Formula	Case	Functional	Remark	Result
dissociation of adsorbed CCHCHCHCO into adsorbed CCHCCHCO and H on Co(0001)	-	r2SCAN+rVV10//rev-vdW-DF2	not checked against measurements; its magnetic state may differ from rev-vdW-DF2's	reaction energy with each species adsorbed separately 0.15 eV
amorphous Ga₂O₃	Ga atom (bonded to 4 O at 1.83 to 1.86 Å), pristine, quenched model 3	HSE06 on r2SCAN geometries	such values missed their lab check; a learned potential made the glass	quadrupole interaction constant C_Q of the ⁷¹Ga nucleus 28.5 MHz